First-principles data

At the DFT (r2SCAN) level, the recoil ejection of GeH from the surface of (100) face of Si0.5Ge0.5 with a dimer reconstruction of 2×1 periodicity and one chemisorbed hydrogen per dimer atom (kick along the outward normal to the group GeH as a whole, which has 2 Ge-Ge and 1 Ge-Si bonds to the surface and whose Ge lies 1.45 Å below the highest atom, 1.22 nm² cell at 0 K) (remark: Bader's method divides the host's own bonds unreliably) shows a Bader effective charge of the struck germanium atom before momentum transfer of 0.20 e, an avg. Bader charge (bonded Ge neighbors, pre-kick) of -0.21 e and an avg. Bader charge (bonded Si neighbors, pre-kick) of 0.81 e.